First-principles data

Calculations on N on O's site next to Si on Hf's site in HfO2 in Pca21 (charge +1, at a 3-fold site of O, C1 symmetry, local vibrational mode: the 2nd highest of 3, mainly a stretch of O-Si) with RPBE at r²SCAN's lattice (remark: its lab check passed, but had no case like this) yield a harmonic wavenumber of 843 cm-1. With rev-vdW-DF2, we obtain for the band of the skeletal bend at Mo bonded to Cl, N and two O (one mode per cell) at the reacting site after the step N-H* + MoO2Cl2 → N-MoO2Cl* + HCl on TiN(111) with a full layer of NH in place of the next N layer (0.9 nm² cell) (remark: such values missed their lab check in r2SCAN+rVV10; an idealized termination; the product may have lower forms) a harmonic wavenumber of 307 cm-1. With HSE06 at r²SCAN's lattice, we obtain for a substitutional N impurity at the O site next to a substitutional N impurity at the O site in α-alumina in R3̄c (charge +1, C1 symmetry, local vibrational mode: the only one, mainly a stretch of N-N) (remark: its lab check passed, but had no case like this) a harmonic wavenumber of 1053 cm-1. Calculations on a substitutional C impurity at the O site next to a substitutional La impurity at the Zr site in monoclinic zirconia in P2₁/c (charge -1, at a 4-fold site of O, C1 symmetry, local vibrational mode: the only one, an asymmetric Zr-C-Zr stretch) with HSE06 at r²SCAN's lattice (remark: its lab check passed, but had no case like this) yield a harmonic wavenumber of 872 cm-1. With r²SCAN+rVV10, we obtain for the band of the skeletal bend at CH bonded to two C and Co (the higher in wavenumber of 2 such; 2 modes per cell) at the reacting site after the step aniline → NHPh* + H* (aniline dissociates at a bond to H) on bare Co(0001) (0.8 nm² cell) (remark: such values missed their lab check in r2SCAN+rVV10; the product may have lower forms) a harmonic wavenumber (intensity-weighted mean) of 570 cm-1. Calculations on the band of the symmetric Si-Cl stretch of Cl bonded to Si (one mode per cell) at the reacting site after the step O-H* + Si(nPr)Cl3 → O-SiCl3* + C3H8 on α-cristobalite SiO₂(101) surface with 4.9 single silanol groups per nm² (1.6 nm² cell) with DFT-PBEsol (remark: such values missed their lab check in r2SCAN+rVV10; the product may have lower forms; less sure, as it couples to atoms that were held) yield a harmonic wavenumber of 442 cm-1. Calculations on the band of the C-H stretch of CH bonded to three C (16 modes per cell) on H/diamond(111) (one H on each outermost C) (0.9 nm² cell) with DFT-PBEsol yield a harmonic wavenumber (intensity-weighted mean) of 2877 cm-1. Calculations on the band of the symmetric C-H stretch of CH3 bonded to Si (3 modes per cell) at the reacting site after the step SiMe3(NMe2) → SiMe3* + NMe2* on Ru(0001), with a quarter layer of O in hcp hollows (2×2) (1.0 nm² cell) with r²SCAN+rVV10 (remark: such values missed their lab check in r2SCAN+rVV10; the product may have lower forms) yield a harmonic wavenumber (intensity-weighted mean) of 3007 cm-1, an anharmonic wavenumber (Morse estimate) of 2880 cm-1 and a harmonic wavenumber with D in place of H of 2160 cm-1. With rev-vdW-DF2, we obtain for the band of the symmetric Ir-C stretch of C bonded to three Ir and O (mixed with the skeletal bend at Ir bonded to C and 9 Ir; skeletal bend at Ir bonded to C, Co and 9 Ir; one mode per cell) at the reacting site after the step CoCp(CO)2 → Co(C5H5)(CO)* + CO* on bare (111)-oriented Ir (1.0 nm² cell) (remark: such values missed their lab check in r2SCAN+rVV10; the product may have lower forms) a harmonic wavenumber of 393 cm-1. With DFT-PBEsol, we obtain for B on Ge's site next to Si on Ge's site in diamond-cubic Ge in Fd-3m (at the measured lattice, charge -1, C3v symmetry, local vibrational mode: the 2nd highest of 4, 2-fold degenerate) a harmonic wavenumber (64-site cell, one k-point) of 536 cm-1. With DFT (r2SCAN), we obtain for a H interstitial next to a H interstitial in CuAu-I ordered In₀.₅Ga₀.₅As (In and Ga in alternate (001) planes (the real alloy is mostly random), charge 0, Cs symmetry, local vibrational mode: the 4th highest of 4, mainly a rattling of the whole H2 molecule) a harmonic wavenumber of 607 cm-1 and a harmonic wavenumber (D in place of H at both of the defect's H) of 434 cm-1. Calculations on the band of the C-C stretch of CH bonded to two C (mixed with the bend of CH bonded to two C; the 3rd highest in wavenumber of 3 such; one mode per cell) at the reacting site after the step Si-H* + CoCp2 → Si-C5H5* + CoH(C5H5) on (2×1)-reconstructed Si(100) surface with each dimer atom capped by a single H (1.2 nm² cell) with rev-vdW-DF2 (remark: the product may have lower forms) yield a harmonic wavenumber of 1025 cm-1. Calculations on the band of the scissor of NH2 bonded to Si (3 modes per cell) at the reacting site after the step N-H* + HfBr4 → N-HfBr3* + HBr on β-Si₃N₄(0001) with 6.0 NH₂/nm² and 6.0 NH/nm² (1.5 nm² cell) with rev-vdW-DF2 (remark: such values missed their lab check in r2SCAN+rVV10; the product may have lower forms) yield a harmonic wavenumber (intensity-weighted mean) of 1521 cm-1. Calculations on the band of the rock of CH3 bonded to Si and W (the lower in wavenumber of 2 such; 3 modes per cell) at the reacting site after the step SiMe3(NMe2) → SiMe3* + NMe2* on bare (110)-oriented W (1.1 nm² cell) with r²SCAN+rVV10 (remark: such values missed their lab check in r2SCAN+rVV10; the product may have lower forms) yield a harmonic wavenumber (intensity-weighted mean) of 750 cm-1 and a harmonic wavenumber with D in place of H of 581 cm-1. Calculations on a substitutional Be impurity at the Al site next to a substitutional Si impurity at the Al site in AlAs (aluminum arsenide) (charge 0, Cs symmetry, local vibrational mode: the 2nd highest of 3) with RPBE at r²SCAN's lattice yield a harmonic wavenumber (64-site cell, one k-point) of 484 cm-1. Calculations on a gain peak (mostly the O-H stretch of hydrogen-bonded OH bonded to Ga and In) in the infrared difference spectrum (after less before, reacting groups only, field normal to the surface, 20 cm-1 line width) of the step O-H* + O-MoO2Cl* → (O)2MoO2* + HCl (earlier: MoO2Cl2 binds at O-H and loses Cl as HCl) on amorphous InGaZnO₄ with 6.9 OH/nm² (1.2 nm² cell) with r²SCAN+rVV10 (remark: such values missed their lab check in r2SCAN+rVV10; one small patch, and a learned potential made the glass; the product may have lower forms) yield a harmonic wavenumber of 3470 cm-1. Calculations on a substitutional Y impurity at the Ca site next to a H interstitial in CaF₂ (calcium fluoride) in Fm3̄m (charge 0, C4v symmetry, local vibrational mode: the highest of 3, mainly a stretch of Y-H) with DFT (r2SCAN) yield a harmonic wavenumber of 1075 cm-1 and a harmonic wavenumber (D in place of the defect's H) of 774 cm-1. Calculations on the band of the symmetric La-O stretch of OH bonded to Hf and two La (mixed with the skeletal bend at Hf bonded to three Cl and three O; one mode per cell) at the reacting site after the step O-H* + HfCl4 → O-HfCl3* + HCl on hydroxylated hexagonal La₂O₃(0001) surface with 10.0 OH/nm² (1.2 nm² cell) with DFT-PBEsol (remark: such values missed their lab check in r2SCAN+rVV10; one of several forms of this termination; the product may have lower forms; less sure, as it couples to atoms that were held) yield a harmonic wavenumber of 307 cm-1. Calculations on a substitutional C impurity at the As site next to a missing As atom in GaAs (gallium arsenide) (charge 0, C1 symmetry, local vibrational mode: the highest of 3, mainly a stretch of Ga-C) with PBEsol at r²SCAN's lattice yield a harmonic wavenumber (64-site cell, one k-point) of 615 cm-1. With rev-vdW-DF2, we obtain for the band of the symmetric Mo-C stretch of CH2 bonded to C and three Mo (mixed with the skeletal bend at CH2 bonded to C and three Mo; skeletal bend at Mo bonded to C and 10 Mo; one mode per cell) at the reacting site after the step ZnEt2 → ZnEt* + Et* on bare (110)-oriented Mo (1.1 nm² cell) (remark: such values missed their lab check in r2SCAN+rVV10; the product may have lower forms) a harmonic wavenumber of 432 cm-1. With DFT (r2SCAN), we obtain for Mg on In's site next to Si on In's site in zinc-blende InP in F-43m (charge 0, Cs symmetry, local vibrational mode: the 12th highest of 12 found about its light atoms, in a phonon gap) (remark: its lab check passed, but had no case like this; further local modes may be missing) a harmonic wavenumber of 201 cm-1, a harmonic wavenumber (³⁰Si in place of ²⁸Si at the defect's Si) of 201 cm-1 and a harmonic wavenumber (²⁶Mg in place of ²⁴Mg at the defect's Mg) of 199 cm-1. Calculations on the band of the C-H stretch of CH bonded to two C and Rh (the lower in wavenumber of 2 such; one mode per cell) at the reacting site after the step RuCp2 → Ru(C5H5)* + C5H5* on bare (111)-oriented Rh (1.0 nm² cell) with r²SCAN+rVV10 (remark: such values missed their lab check in r2SCAN+rVV10; the product may have lower forms) yield a harmonic wavenumber of 3102 cm-1, an anharmonic wavenumber (Morse estimate) of 2970 cm-1 and a harmonic wavenumber with D in place of H of 2287 cm-1. With HSE06 at r²SCAN's lattice, we obtain for Be on Si's site in 4H-SiC in P63mc (4H polytype, charge -1, Cs symmetry, local vibrational mode: the 2nd highest of 3, mainly a stretch of C-Be, in a phonon gap) (remark: its lab check passed, but had no case like this) a harmonic wavenumber of 722 cm-1. Calculations on the band of the rock of SH2 bonded to Zn (mixed with the wag of SH2 bonded to Zn; the higher in wavenumber of 2 such; one mode per cell) at the reacting site before the step S-H* + HfCl4 → S-HfCl3* + HCl on mixed adlayer of H₂S, SH and H on sphalerite-structure ZnS(110), formed by adsorbing one molecule per top-layer Zn and dissociating a third of the molecules (1.2 nm² cell) with DFT-PBEsol yield a harmonic wavenumber of 698 cm-1. Calculations on the band of the C-C stretch of CH3 bonded to C (mixed with the rock of CH3 bonded to C; the higher in wavenumber of 2 such; 2 modes per cell) at the reacting site after the step N-H* + Hf(NEtMe)4 → N-Hf(NEtMe)3* + HNEtMe on AlN(101̄0) with NH₂ and H coadsorbed one per site on all first-layer Al and N atoms respectively (0.9 nm² cell) with DFT-PBEsol (remark: the product may have lower forms) yield a harmonic wavenumber (intensity-weighted mean) of 1035 cm-1. Calculations on a substitutional S impurity at the O site in bixbyite indium oxide in Ia3̄ (charge +2, C1 symmetry, local vibrational mode: the only one, mainly a stretch of O-S) with PBEsol at r²SCAN's lattice (remark: its lab check passed, but had no case like this) yield a harmonic wavenumber of 734 cm-1. With RPBE at r²SCAN's lattice, we obtain for a substitutional Zn impurity at the Ga site next to a H interstitial in GaSb (gallium antimonide) (charge 0, C3v symmetry, local vibrational mode: the highest of 2, mainly a stretch of Sb-H) (remark: rough, as the stretch pulls hard on its neighbours) a harmonic wavenumber (64-site cell, one k-point) of 1776 cm-1. Calculations on a gain peak (mostly the Mo-O stretch of O bonded to Mo) in the infrared difference spectrum (after less before, reacting groups only, field normal to the surface, 20 cm-1 line width) of the step MoO2Cl2 → MoO2Cl* + Cl* on bare β-Ga2O3(010) (1.4 nm² cell) with r²SCAN+rVV10 (remark: such values missed their lab check in r2SCAN+rVV10; other bonds also changed, which the equation doesn't show; the product may have lower forms) yield a harmonic wavenumber of 1039 cm-1. With rev-vdW-DF2, we obtain for the band of the antisymmetric N-H stretch of weakly hydrogen-bonded NH2 bonded to Ga (one mode per cell) at the reacting site after the step N-H* + HfCl4 → N-HfCl3* + HCl on GaN(101̄0) with NH₂ and H coadsorbed one per site on all first-layer Ga and N atoms respectively (1.0 nm² cell) (remark: the product may have lower forms) a harmonic wavenumber of 3424 cm-1.